At the PBEsol on rescaled r2SCAN geometries level, a freestanding 0.8-nm-thick (0001)-oriented thin film of hexagonal molybdenum monophosphide (MoP) in P-6m2 (5 atomic layers, both faces Mo-terminated, with 5.5 O atoms/nm² adsorbed in an ordered layer on the top face, 300 K, current along [1-100]) (remark: not checked against measurements; for the clean film: functionals differ widely on its moments) shows a ballistic conductance normalized to the clean-film value in the same crystallographic direction of 0.637. At the RPBE on rescaled r2SCAN geometries level, a freestanding 1.07-nm-thick (001)-oriented thin film of orthorhombic titanium disilicide (TiSi2) in Fddd (with a the shortest axis and c the longest, 5 atomic layers, with 5.1 O atoms/nm² adsorbed in an ordered layer on the top face, 300 K, current along [100]) (remark: not checked against measurements; for the clean film: functionals differ widely on its moments) shows a ballistic conductance normalized to the clean-film value in the same crystallographic direction of 0.974.